DFT results

crystal  system  functional  remark  result
the reaction HCOOH* → HCOO* + H* on Ru(0001) precovered with 1.9 (EtCp) per nm²  1.59 nm² cell  harmonic transition-state theory on optB88-vdW//rev-vdW-DF2  the same calculation in rev-vdW-DF2 missed its lab check on clean surfaces' barriers  log10(k_1/s⁻¹), forward step, T = 200 °C 13.0; log10(k_1/s⁻¹), forward step, T = 300 °C 13.1; log10(k_1/s⁻¹), forward step, T = 400 °C 13.1; log₁₀(k_−1/s⁻¹), reverse step, per site with θ = 1 for each reacting adsorbate, T = 300 °C 1.9
reaction Mo(acac)2* + O* → Mo(acac)* + CH3C(O)2CHC(CH3)O* on Mo(110)  acac: acetylacetonate  harmonic transition-state theory on r²SCAN+rVV10//rev-vdW-DF2  the same calculation in rev-vdW-DF2 missed its lab check on barriers; the saddle has no imaginary mode on a rigid slab; the saddle is only one stage's, and another may be higher; DFT didn't follow the whole path  200 °C forward rate constant per site at unit coverages, log10(k/s⁻¹) -22.2; 300 °C forward rate constant per site at unit coverages, log10(k/s⁻¹) -16.3; 400 °C forward rate constant per site at unit coverages, log10(k/s⁻¹) -12.2; log₁₀(k_−1/s⁻¹), reverse step, per site with θ = 1 for each reacting adsorbate, T = 300 °C -0.5